Simulation summary

Crystal  Symmetry  Case  Functional  Remark  Result
non-crystalline Al₂O₃ layer over a non-crystalline SiO₂ underlayer  -  O atom (bonded to 2 Si at 1.60 to 1.62 Å with an angle of 125°; 4.2 Å from the defect's centre; 2.8 Å into the amorphous SiO2 from the interface) at an O vacancy (charge 0; 2.9 Å into the amorphous SiO2 from the interface) in a stack  HSE06 ΔSCF  atoms' shifts narrowly missed their lab check; one small model of the interface; includes this model's interface dipole  O 1s binding energy shift relative to the average inside the defect-free amorphous Al₂O₃ 0.59 eV
the reaction Ti(CH2)Cl3* → TiCl3* + CH2* on Si/Ti-terminated C54-TiSi2(131) (axes a < b < c)  -  -  harmonic transition-state theory on RPBE//rev-vdW-DF2  -  log10 of the rate constant of the forward reaction in s⁻¹ at 200 °C 9.6; log10 of the rate constant of the forward reaction in s⁻¹ at 300 °C 10.1; log10 of the rate constant of the forward reaction in s⁻¹ at 400 °C 10.5; 300 °C reverse rate constant per site at unit coverages, log10(k/s⁻¹) 1.9
gaseous NiFCl  -  name: chlorofluoronickel  binary-encounter-Bethe (BEB) theory on G0W0 levels//ωB97X-D3(BJ)  not checked against measurements  k_ion (Maxwellian electrons, k_BT = 2 eV) 7e-17 m³/s; k_ion (Maxwellian electrons, k_BT = 3 eV) 8e-16 m³/s; k_ion (Maxwellian electrons, k_BT = 5 eV) 6.6e-15 m³/s; k_ion (Maxwellian electrons, k_BT = 10 eV) 4e-14 m³/s
C-for-Si substitution in the near-interface region of the SiO₂/4H-SiC(1-100) stack  -  0.3 Å from interface 1 in a-SiO₂, coordinated by 1 C and 3 O  hybrid DFT (HSE06)  one site in one model; involves a charge that breaks a bond of the interface's own  net spin polarization N↑ − N↓ in charge state -2 0.00 μB; shortest interatomic distance from the C atom to a bonded neighbour, O, charge state -2 1.357 Å; IAO partial charge on C (charge state -2) 0.62 e
h-boron nitride  No. 194  Mg at the B position, at the measured lattice, charge 0, spin 1/2, about C1 symmetry, nucleus: N with 3 B at 1.44 to 1.45 Å, 2.4 Å from the atom with the most spin, mean of 2 alike  hybrid DFT (HSE06)  the sign means little, as η is near 1  e²Qq/h (¹⁴N) -0.23 MHz; asymmetry parameter η 0.95
hydroxylated monoclinic HfO2(-111), with 2.3 terminal OH and 2.3 bridging OH per nm²  -  C atom (in C16H40N4Ta; bonded to N and 3 C) of reacted Ta(NtBu)(NEt2)3 (turned into C16H40N4Ta (with H from the slab, on O)), coverage 0.57 per nm²  r²SCAN+rVV10  other products may be lower  bonded C–N distance 1.44 Å; C-C bond distance 1.54 Å; height along the surface normal, measured from the adsorbate-free slab's topmost heavy atom 5.4 Å
initially bare Al(100), after adsorbing 3.1 Br per nm²  -  1.27 nm² cell  r²SCAN+rVV10  a rebuilt layer, which a real surface needn't reach; from a provisional projection  ICOHP_avg,before of retained Al–Al back bonds for surface Al that ends up bonded to 1 added Br -2.01 eV; bond-averaged ICOHP for intact back bonds from surface Al with 1 added Br to neighboring Al, after modification -2.03 eV
reaction (CH3)2NNH2* → N(CH3)2* + NH2* on Rh(111) precovered with 1.3 hfac per nm²  -  1.57 nm² cell, hfac: hexafluoroacetylacetonate  harmonic transition-state theory on r²SCAN+rVV10//rev-vdW-DF2  the same calculation in rev-vdW-DF2 missed its lab check on clean surfaces' barriers; the slab's lower magnetic state isn't used; may be too fast, as any rise to the separated fragments isn't counted  log10 of the rate constant of the forward reaction in s⁻¹ at 200 °C 7.8; log10 of the rate constant of the forward reaction in s⁻¹ at 300 °C 8.9; log10 of the rate constant of the forward reaction in s⁻¹ at 400 °C 9.8